Formula & Symmetry & Case & Method & Surface energy [J/m²] \\
\hline
MnVB$_3$ & Cmcm & (131) surface plane & DFT (r2SCAN) & 2.4 \\